First-principles data

HSE06 on r2SCAN geometries run on amorphous 4:1:1 indium-gallium-zinc oxide, O atom (bonded to 2 In and 1 Ga; 2.62 Å from the defect) at interstitial H (charge -1; as H on metal; nearest metals In at 1.8 Å, In at 2.0 Å, In at 2.4 Å, In at 3.2 Å and In at 3.6 Å) (remark: such values missed their lab check; a learned potential made the glass; the structure isn't a minimum in HSE06; usually not the lowest form at this charge; includes a lasting rearrangement of the glass) finished: quadrupole coupling C_Q of ¹⁷O = 5.24 MHz
DFT-r2SCAN run on amorphous InGaZnO₄ quenched at 3 K/ps, O atom (bonded to 2 Ga and 1 Zn; 3.12 Å from the defect) at an O vacancy holding one H (charge -1; as H on metal; the missing O was bonded to 2 Ga and 1 Zn; nearest metals Ga at 1.6 Å, Zn at 1.7 Å, Ga at 2.1 Å, Ga at 3.1 Å and Zn at 3.5 Å) (remark: such values missed their lab check; a learned potential made the glass; it may ionize in a larger cell; metals trap two of the electrons, and in HSE06 such forms are almost never as stable as charge +1) finished: quadrupole coupling C_Q of ¹⁷O = 5.40 MHz, field-gradient asymmetry η = 0.48
LAK on r2SCAN geometries run on amorphous 1:3:6 indium-gallium-zinc oxide, O atom (bonded to 2 Ga and 2 Zn; 2.63 Å from the defect) at an O vacancy holding one H (charge +1; as H on metal; the missing O was bonded to 1 In, 1 Ga and 2 Zn; nearest metals Ga at 1.9 Å, Zn at 2.0 Å, Zn at 2.4 Å, In at 2.8 Å and Zn at 3.6 Å) (remark: such values missed their lab check; a learned potential made the glass) finished: quadrupole coupling C_Q of ¹⁷O = -2.91 MHz
LAK on r2SCAN geometries run on amorphous ternary oxide containing indium and gallium in a mole ratio of 1 to 5, O atom (bonded to 3 Ga; 3.17 Å from the defect) at an O vacancy holding one H (charge +1; as H on metal; the missing O was bonded to 1 In and 3 Ga; nearest metals Ga at 2.0 Å, In at 2.3 Å, Ga at 2.4 Å, Ga at 2.9 Å and In at 3.6 Å) (remark: such values missed their lab check; a learned potential made the glass) finished: quadrupole coupling C_Q of ¹⁷O = 6.36 MHz